pristine Ru(0001) compared to a-SiO2 with a surface OH density of 4.1 per nm², initial uptake of tricarbonyl(trimethylenemethane)ruthenium after the inhibitor thiophene (100 Pa; a full layer wherever it stays), precursor pressure at the surface 10 Pa | transition-state theory on rev-vdW-DF2//r2SCAN+rVV10 (no better than guessing on published processes) (remark: this method missed its lab check on sticking probabilities; first steps on ideal surfaces, not a film's selectivity; one patch of a glass that a learned potential made; the limits are for a further step that takes 1 s or no time; the reference surface relaxed to a lower form; the slab has a lower form; this approach missed its lab check on selectivity; uptake on Ru(0001) may be too high) | lower limit of log10 of the uptake rate on Ru(0001) over that on SiO2 (250 °C): 2.3 | lower limit of log10 of the uptake rate on Ru(0001) over that on SiO2 (350 °C): 0.5 | upper limit of log10 of the uptake rate on Ru(0001) over that on SiO2 (250 °C): 4.7 | upper limit of log10 of the uptake rate on Ru(0001) over that on SiO2 (350 °C): 6.1